wurtzite AlN (P63mc), Ti on Al's site, charge 0, spin 1/2, about Cs symmetry, nucleus: N with 3 Al at 1.87 to 1.88 Å and 1 Ti at 2.06 Å, 2.06 Å from the atom with the most spin / r2SCAN on HSE06 geometries (remark: in a test radical the isotropic part was over 25% off the all-electron value) / isotropic ¹⁴N hyperfine coupling a: -1.69 MHz / axial ¹⁴N hyperfine coupling b (A∥ = a + 2b): 1.18 MHz
N adsorbed on Al-terminated Al$_{3}$Ti(110), least strongly bound atom of the N adlayer (10.0 nm⁻², 7 per cell), lowest-energy site, other adatoms remaining on the surface / rev-vdW-DF2 (remark: the layer reconstructs the surface, and other reconstructions may be lower; metastable, as a structure with a displaced host atom lies over 1 eV lower) / vibrational frequency of N in the fixed host (lowest of three modes): 374 cm⁻¹ / vibrational frequency of N in the fixed host (middle of three modes): 556 cm⁻¹ / vibrational frequency of N in the fixed host (highest of three modes): 789 cm⁻¹
vacancy-compensated Ag-doped HfO$_{2}$ (monoclinic, P21/c) with 6.25% Ag on cation sites and 4.69% vacancies on O sites, unstressed, disorder represented by a single Hf$_{30}$Ag$_{2}$O$_{61}$ quasirandom cell / DFT (LDA) (remark: not checked against measurements) / theoretical band gap (counting any defect levels): 2.24 eV
interstitial O defect in the near-interface region of model 3 of the SiO$_{2}$/Si(001) stack, 0.1 Å into Si from interface 1, q=0 bonding 2 Si, q=-2 bonding 2 Si, E$_{F}$ at VBM(Si), O$_{2}$ molecule reservoir / HISS (remark: one site in one model; its rebonding leaves an atom further out short of a bond; not checked against measurements) / formation energy (charge -1): 0.04 eV / formation energy (charge -2): 1.50 eV
4H-SiC(000-1), with one H on each top C atom, after replacing 3.1 H per nm² by Cl, 0.98 nm² cell / r2SCAN+rVV10 (remark: from a provisional projection; on the hexagonally stacked one of this polytype's two terraces) / mean ICOHP of the intact back bonds to Si before the modification (surface C bonded to 1 Cl of the added atoms): -7.27 eV / mean ICOHP of the intact back bonds to Si after the modification (surface C bonded to 1 Cl of the added atoms): -7.15 eV
α-Al2O3 (R-3c), Ga on Al's site next to interstitial H, net spin 1 μB at charge 0 and 0 μB at charge -1 / DD-r2SCAN (remark: one charge is never the lowest (negative U)) / mass-weighted displacement ΔQ between the charge states (0/-1): 3.06 amu^½ Å / largest displacement of an atom between the charge states (0/-1): 0.29 Å
InSb (F-43m) with Te replacing 1.56% of the Sb atoms (2.3×10²⁰ cm⁻³), ordered neutral dopants, r2SCAN+rVV10 lattice parameters of the pristine host, spin-orbit coupling neglected / TASK on r2SCAN geometries (remark: the same calculation in HSE06 missed its lab check; the sampled k-points may miss some valleys) / rise of the absorption edge (undoped host with as many electrons in jellium): 0.956 eV / optical effective mass (undoped host with as many electrons in jellium): 0.175 m_e / unscreened plasma energy (undoped host with as many electrons in jellium): 1.33 eV
amorphous Ga-Zn mixed oxide with a molar Ga-to-Zn ratio of 1:2, Ga atom (bonded to 4 O at 1.84 to 1.87 Å), sample 4, generated by quenching, no defect introduced / r2SCAN with semicore states (remark: such values missed their lab check; a learned potential made the glass) / quadrupole coupling C_Q of ⁷¹Ga: 10.9 MHz
gaseous ZrCp(NH2)2, name: diamido(cyclopentadienyl)zirconium / binary-encounter-Bethe (BEB) theory on G0W0 levels//ωB97X-D3(BJ) (remark: not checked against measurements) / electron-impact ionization rate coefficient (Maxwellian electrons, kT = 2 eV): 2.3e-15 m³/s / electron-impact ionization rate coefficient (Maxwellian electrons, kT = 3 eV): 1.1e-14 m³/s / electron-impact ionization rate coefficient (Maxwellian electrons, kT = 5 eV): 4.8e-14 m³/s / electron-impact ionization rate coefficient (Maxwellian electrons, kT = 10 eV): 2e-13 m³/s
cubic Sc2O3 (Ia-3), Al on Sc's site, on the 8a site with 6 O neighbours at a mean 2.12 Å / DFT-HSE06 (remark: the carriers may be the host's own; a charge may not be stable; the host's gap may be too narrow) / transition level above valence band (+2/0): 0.67 eV
fifth transition state in the aqueous cleavage of the Si-O bond of SiF3-OAl(OH)3⁻ (a cluster model of a silicate of Al) by HF with H3O⁺, 3 further explicit waters, etchant at 1 mol/L, its parts already together, associative path; at this point: Si-O breaks / ωB97M-V/SMD//B3LYP-D4 / Si-O Wiberg bond order (bond to the leaving group): 0.06 / intrinsic atomic orbital charge on the central Si: 2.04 e / intrinsic atomic orbital charge on the leaving O: -0.92 e
nitrogen on the oxygen site with added hydrogen near the interface of a-Al$_{2}$O$_{3}$ on a-InGaZnO$_{4}$, depth in a-InGaZnO$_{4}$ = 2.7 Å, relative to interface 2 / DFT-HSE06 (remark: one site in one model; a metastable level; the glass itself may hold the carrier; the passivant doesn't stay bonded at the defect; a nearby site is lower; a lower state of another sort isn't counted; includes a wider rearrangement of the stack; an unsure charge correction; this method missed its lab check) / transition level above valence band of amorphous InGaZnO4 (+6/+5): 1.72 eV / transition level above valence band of amorphous InGaZnO4 (+5/+4): 1.64 eV
Co(tmeda)Cl2 adsorbed on Co/Si-terminated CoSi(100) precovered with 2.6 N(CH3)2 per nm², 1.56 nm² cell, tmeda: tetramethylethylenediamine / r2SCAN+rVV10//rev-vdW-DF2 (remark: the same calculation in rev-vdW-DF2 missed its lab check on clean surfaces; the energy of spin polarization is rev-vdW-DF2's; an adsorbed state may be short-lived; the slab's lower magnetic state isn't used) / adsorption energy (negative if bound): -1.71 eV / change in adsorption energy from the clean surface (positive if weaker): 1.47 eV
F adsorbed on Si-terminated ZrSi$_{2}$(021), b > a > c, F at 1.6 atoms nm⁻², global-minimum site / rev-vdW-DF2 / vibrational frequency of F in the fixed host (lowest of three modes): 159 cm⁻¹ / vibrational frequency of F in the fixed host (middle of three modes): 191 cm⁻¹ / vibrational frequency of F in the fixed host (highest of three modes): 469 cm⁻¹
CH3CH(CH2)CH3 adsorbed on Al-terminated θ-CuAl2(001) precovered with 2.7 (Cp) per nm², surface cell area 1.83 nm² / rev-vdW-DF2 (remark: this method missed its lab check on clean surfaces; the layer rearranges into a higher form than its reference, and a lower one may exist; the clean surface's cell may differ in width) / change in adsorption energy from the clean surface (positive if weaker): 0.90 eV
isolated Fe adatom on the fully condensed, siloxane-capped α-quartz SiO$_{2}$(0001) surface / transition-state theory on r2SCAN+rVV10 (remark: this method missed its lab check on barriers; a lower route may have been missed; the prefactor is assumed, and may be tenfold off; only a scale, as the barrier is under 3 kT) / rate per path of hopping in the easiest direction (250 °C): 5.6e+11 s⁻¹ / rate per path of hopping in the easiest direction (400 °C): 1.4e+12 s⁻¹
RhCl3* + B* → RhCl2* + BCl* on Rh(111) predosed to 23.8 B per nm², surface cell area 1.01 nm² / harmonic transition-state theory on r2SCAN+rVV10//rev-vdW-DF2 (remark: the same calculation in rev-vdW-DF2 missed its lab check on clean surfaces' barriers; the surface itself rearranges; the layer rearranges into a lower form than its reference; an adsorbed state may be short-lived; it may split as it lands; the layer has a lower arrangement that the search missed; the barrier may be too high, as the path starts above the reactants' lowest state; the slab's lower magnetic state isn't used; may be too fast, as any rise to the separated fragments isn't counted) / log10 of the forward rate constant in s⁻¹ (200 °C, per site at unit coverages): -2.7 / log10 of the forward rate constant in s⁻¹ (300 °C, per site at unit coverages): -0.1 / log10 of the forward rate constant in s⁻¹ (400 °C, per site at unit coverages): 1.7
ZrSiO4 (I41/amd), interstitial H next to interstitial H, charge -1, spin 1/2, about C1 symmetry, nucleus: Zr with 8 O at 2.19 to 2.33 Å and 1 H at 2.31 Å, with the most spin / PBEsol on HSE06 geometries (remark: not checked against measurements; this charge is never the stable one) / quadrupole coupling eQVzz/h of ⁹¹Zr: -35.9 MHz
F-terminated m-HfO$_{2}$($\bar{1}$11) (18.3 F nm⁻²), surface Hf atom (bonded to 7 O and F; 5.5 Å below the adsorbate-free surface's top heavy atom) beside intact adsorbed AlEt3, areal coverage of 0.76 per square nanometer / r2SCAN+rVV10 (remark: the surface is metastable, as it has a lower form; partly dissociated, with a bond stretched by over 18%; a bond of the surface opens) / shortest bond length Hf-O: 2.05 Å / longest bond length Hf-O: 2.21 Å / bond length Hf-F: 2.55 Å
abstraction reaction CrO$_{2}$Cl$_{2}$ + SiH$_{3}$ → CrO$_{2}$Cl + SiH$_{3}$Cl in the gas phase / PBE0-D3(BJ)//ωB97X-D3(BJ) (remark: the same calculation in ωB97M-V missed its lab check on transition metals' reaction enthalpies) / reaction enthalpy at 298 K: -167.5 kJ/mol
Pt (Fm-3m), step along [010] on the (100) surface, unreconstructed, one layer high, from the vicinal (701) surface with terraces 13.7 Å wide / DFT-PBEsol (remark: rough, as it depends on the slab's thickness; such dipoles came out smaller than the few measured ones) / step dipole moment per period (positive if it lowers the work function): 0.142 D
the reaction HI* → H* + I* on Ru(0001) precovered with 2.9 tmm per nm², 1.02 nm² cell, tmm: trimethylenemethane / r2SCAN+rVV10//rev-vdW-DF2 (remark: not checked against measurements) / reaction energy (each species adsorbed separately): -2.62 eV
HfO$_{2}$:(Ca,Mo) in the polar Pca2₁ phase, on 3.12% and 3.12% of cation sites respectively, zero external stress, single Hf$_{30}$CaMoO$_{64}$ SQS cell, concerted ferroelectric switching via tetragonal geometry / r2SCAN+rVV10 (remark: this method missed its lab check; real films switch at far lower fields) / intrinsic coercive field from the path's steepest slope (forward): 15.9 MV/cm / intrinsic coercive field from the path's steepest slope (backward): 13.9 MV/cm
tetragonal GeO$_{2}$, germanium vacancy, net spin moment: 2 μB for charge 0, 1 μB for charge -1 / DFT-r2SCAN (remark: the same atoms are lower as another defect; the spin is unsure; this method missed its lab check) / transition level above valence band (0/-1): 0.88 eV / transition level below conduction band (0/-1): 1.62 eV
Cl_i in a-In-Ga-Zn-O (In:Ga:Zn = 3:2:1), averaged across sites / HSE06 (relaxed in HSE06) + transition-state theory with r2SCAN prefactors (remark: a learned potential made the glass; not checked against measurements; a lower hop is often missed; one hop doesn't show how mobile it is) / log10 of the lowest-barrier hop's rate per second (charge -1, Cl moves to another place, at 100 °C): -5.1 / log10 of the lowest-barrier hop's rate per second (charge -1, Cl moves to another place, at 250 °C): 0.0 / log10 of the lowest-barrier hop's rate per second (charge -1, Cl moves to another place, at 400 °C): 2.8
greenockite (CdS), interstitial palladium atom, μ$_{i}$ = μ$_{i}$(pure element) for every species / rev-vdW-DF2 with HSE06 band edges (remark: a lower state may be missing; not checked against measurements) / formation energy with Fermi level in mid gap: 1.31 eV / most stable charge with Fermi level in mid gap: 0.00 e
wurtzite Al$_{0.67}$Sc$_{0.33}$N(0001) capacitor with short-circuited Mo(110) electrodes, 8 cation planes thick, ordered alloy with zigzag chains of the rarer cation, bcc Mo strained to fit the film, abrupt single-domain model, with Nb in place of the metal of the electrode's first plane at its top interface, polarized away from the top interface / r2SCAN+rVV10 (remark: not checked against measurements) / out-of-plane zero-field polarization of the structure in the film's middle (counted from the layered hexagonal structure): 110.7 μC/cm² / electric displacement field in the film's middle: 112.9 μC/cm² / out-of-plane strain in the film's middle (relative to the bulk at the same in-plane lattice): 0.5 % / mean out-of-plane polar cation-anion offset in the bulk: 0.50 Å
Ba,Mo co-doped antipolar orthorhombic Pbca ZrO$_{2}$ with 3.12% Ba and 3.12% Mo on the cation sites, unstressed, disorder represented by a single Zr$_{30}$BaMoO$_{64}$ quasirandom cell / HSE06 on r2SCAN+rVV10 geometries (remark: not checked against measurements) / highest filled level relative to the polar Pca21 phase's (aligned at the anions): 0.12 eV / lowest empty level relative to the polar Pca21 phase's (aligned at the anions): -0.05 eV
additional potassium atom in the amorphous TaC matrix, relaxed from the largest voids, site-averaged / PBEsol on r2SCAN geometries (remark: the same calculation in r2SCAN missed its lab check; a learned potential made the glass; the glass settled further at some sites; other atoms move most in some hops; single hops understate the barrier to diffusion) / barrier of the easiest single hop: 2.40 eV
reaction Si2H6* → 2 SiH3* on Si-terminated tetragonal WSi2(112) precovered with 4.8 CH3 per nm², surface cell area 1.24 nm² / rev-vdW-DF2 (remark: the barrier may be too high, as the path starts above the reactants' lowest state; the layer rearranges into a higher form than its reference, and a lower one may exist) / Si-Si distance in the transition state (breaking bond): 2.55 Å / magnitude of the transition state's imaginary frequency (rigid slab): 160 cm-1 / net Bader charge on the adsorbate in the transition state: -0.01 e / zero-point correction to the forward barrier: -0.02 eV
α-Ga$_{2}$O$_{3}$, interstitial nickel atom, charge state +2, 2 unpaired electrons, free-carrier scattering neglected, defect concentration 1 × 10²⁰ cm⁻³, T = 300 K, RTA / HSE06 (partly with r2SCAN force constants) + T-matrix and Boltzmann transport (remark: the same calculation in r2SCAN missed its lab check on dopants that give free carriers; the defect's scattering is probably a little low; leaves out scattering by the defect's spin or reorientation) / phonon frequency (below which 50% of the heat is carried): 2.3 THz / phonon mean free path (below which 50% of the heat is carried): 53 nm
amorphous Ga-Zn oxide (Ga:Zn = 1:1), Ga atom (bonded to 4 O; 3.11 Å from the defect) at interstitial H (charge +1; as a hydroxyl; nearest metals Ga at 2.4 Å, Zn at 2.6 Å, Ga at 2.7 Å, Zn at 2.9 Å and Ga at 3.1 Å) / HSE06 on r2SCAN geometries (remark: such values missed their lab check; a learned potential made the glass) / quadrupole coupling C_Q of ⁷¹Ga: 9.3 MHz